DFT results

Q: What does DD-RSH-CAM give for interstitial Cu in ceria (CeO2) (Fm-3m) (remark: a lower state may be missing; less sure for a partly filled d or f shell; r2SCAN misplaces the host's 4f levels; a charge may not be stable; this method missed its lab check)?
A: The (3+/2+) defect level above the top of the valence band is 0.24 eV and the (3+/2+) defect level below the bottom of the conduction band is 4.89 eV.

Q: What does r2SCAN with HSE06 band edges give for silicon-site gold (Au_Si) in sinoite (Si2ON2) (remark: spin-orbit coupling matters here, and is left out; less sure for a partly filled d or f shell; an unsure finite-size correction; the host's gap may be too narrow)?
A: The (2-/3-) defect level above the top of the valence band is 4.34 eV, the (2-/3-) defect level below the bottom of the conduction band is 2.27 eV, the (3-/5-) defect level above the top of the valence band is 6.13 eV and the (3-/5-) defect level below the bottom of the conduction band is 0.48 eV.

Q: What does r2SCAN with HSE06 band edges give for an interstitial chlorine atom (Cl_i) in ScAl7N8 (Cm, #8) (ordered alloy) (remark: a lower state may be missing; not converged with the cell's size; the host's gap may be too narrow)?
A: The acceptor ionization energy (0/-) is 3.06 eV and the (0/-) defect level below the bottom of the conduction band is 2.29 eV.

Q: What does HSE06 give for a vacancy of Mo beside a vacancy of Te in free-standing monolayer 2H-MoTe2 (remark: the defect holds the carrier little better than the perfect sheet does; a charge is only barely stable; such values missed their lab check)?
A: The (-/2-) defect level above the top of the valence band is 1.50 eV, the (-/2-) defect level below the bottom of the conduction band is 0.07 eV and the charge-state transition energy E(-1/-2) on the absolute vacuum scale is -3.72 eV.

Q: What does G₀W₀@r2SCAN + r2SCAN relaxation energies give for an interstitial platinum atom (Pt_i) in MgO (Fm-3m, #225) (remark: a lower state may be missing; spin-orbit coupling matters here, and is left out; less sure for a partly filled d or f shell; an unsure finite-size correction; the host's gap may be too narrow; not converged with the cell's size; not checked against measurements)?
A: The (2+/+) defect level above the top of the valence band is 3.01 eV.

Task: estimate the HSE06 result for complex of Ti_Mo and a nearby H adatom in unsupported monolayer 2H-MoSe2 (remark: the same atoms are lower as another defect; such values missed their lab check).
Answer: acceptor ionization energy (0/-) 0.74 eV, (0/-) defect level below the bottom of the conduction band 1.24 eV and charge-state transition energy E(0/-1) on the absolute vacuum scale -4.98 eV

Task: estimate the r2SCAN with HSE06 band edges result for copper-site indium (In_Cu) in cuprite (Cu2O) (remark: not converged with the cell's size; spin-orbit coupling matters here, and is left out; a charge may not be stable).
Answer: (2+/+) defect level above the top of the valence band 0.20 eV and (2+/+) defect level below the bottom of the conduction band 1.84 eV

Task: estimate the G₀W₀@r2SCAN + r2SCAN relaxation energies result for gallium-site niobium (Nb_Ga) in hexagonal GaN (remark: less sure for a partly filled d or f shell; the host's gap may be too narrow; not converged with the cell's size; not checked against measurements).
Answer: (2+/+) defect level above the top of the valence band 2.54 eV

Q: What does HSE06 give for aluminum-site iridium (Ir_Al) in alpha-Al2O3 (R-3c, #167) (N↑ − N↓ equivalent to 2 μB at q = -2 and 1 μB at q = -3) (remark: one charge is never the lowest (negative U); the spin is unsure)?
A: The (2-/3-) defect level above the top of the valence band is 7.00 eV and the (2-/3-) defect level below the bottom of the conduction band is 1.11 eV.

Task: estimate the rev-vdW-DF2 result for substitutional Se on the Sn site in a freestanding puckered SnSe monolayer (remark: the same atoms are lower as another defect; an unsure charge correction; such values missed their lab check).
Answer: (0/2-) defect level above the top of the valence band 0.25 eV, (0/2-) defect level below the bottom of the conduction band 0.76 eV and charge-state transition energy E(0/-2) on the absolute vacuum scale -4.28 eV

Task: estimate the HSE06 result for an interstitial calcium atom (Ca_i) in diamond cubic Si (Fd-3m, #227) (N↑ − N↓ equivalent to 1 μB at q = +1 and 2 μB at q = 0) (remark: the spin is unsure; depends on the cell's size).
Answer: (+/0) defect level above the top of the valence band 1.10 eV and donor ionization energy (+/0) 0.04 eV

Task: estimate the DD-r2SCAN result for a vacancy of As in zinc-blende GaAs (F-43m) (net spin 0 μB at charge +1 and 1 μB at charge 0) (remark: one charge is never the lowest (negative U)).
Answer: (+/0) defect level above the top of the valence band 0.87 eV and donor ionization energy (+/0) 0.48 eV

Q: What does r2SCAN+rVV10 give for Sn_BV_N in an unsupported honeycomb BN monolayer (h-BN) (remark: such values missed their lab check)?
A: The (+/0) defect level above the top of the valence band is -0.07 eV, the charge-state transition energy E(+1/0) on the absolute vacuum scale is -6.11 eV, the acceptor ionization energy (0/-) is 4.05 eV and the charge-state transition energy E(0/-1) on the absolute vacuum scale is -1.99 eV.

Task: estimate the r2SCAN+rVV10 on r2SCAN geometries result for an excess Ag atom in non-crystalline SiO2 (mean over the most stable site of each cell) (remark: not checked against measurements; a learned potential made the glass).
Answer: (+/0) defect level above the top of the valence band 4.18 eV and acceptor ionization energy (0/-) 4.92 eV

Q: What does dielectric-dependent range-separated hybrid r2SCAN give for NH_S in free-standing monolayer 1T-HfS2 (remark: the defect holds the carrier little better than the perfect sheet does; such values missed their lab check)?
A: The (2+/0) defect level above the top of the valence band is 0.03 eV, the (2+/0) defect level below the bottom of the conduction band is 3.03 eV and the charge-state transition energy E(+2/0) on the absolute vacuum scale is -7.47 eV.

Task: estimate the HISS result for silicon-site scandium (Sc_Si) in alpha-quartz SiO2 (P3221, #154) (N↑ − N↓ equivalent to 1 μB at q = 0 and 0 μB at q = -1) (remark: this method missed its lab check).
Answer: acceptor ionization energy (0/-) 2.07 eV and (0/-) defect level below the bottom of the conduction band 6.90 eV